Calculated properties

harmonic transition-state theory on r2SCAN+rVV10//rev-vdW-DF2 run on surface reaction CH3CH* + O* ⟶ CH3C* + OH* on the Ru(10-15) slab (remark: the same calculation in rev-vdW-DF2 missed its lab check on barriers) finished: lg(kf/s⁻¹) at 200 °C, site-normalised, unit coverages = -1.6, lg(kf/s⁻¹) at 300 °C, site-normalised, unit coverages = 0.9, lg(kf/s⁻¹) at 400 °C, site-normalised, unit coverages = 2.7, log10 of the reverse rate coefficient in s⁻¹ per surface site at 300 °C, for unit coverages of the reacting species = -1.4
harmonic transition-state theory on RPBE//rev-vdW-DF2 run on the reaction RuCl2(CO)3* + SiI3* → RuCl(CO)3* + SiClI3* on Ru/Si-terminated CsCl-type RuSi(110) (remark: further bonds break past the saddle) finished: lg(kf/s⁻¹) at 200 °C, site-normalised, unit coverages = 4.3, lg(kf/s⁻¹) at 300 °C, site-normalised, unit coverages = 5.8, lg(kf/s⁻¹) at 400 °C, site-normalised, unit coverages = 6.8, log10 of the reverse rate coefficient in s⁻¹ per surface site at 300 °C, for unit coverages of the reacting species = 12.0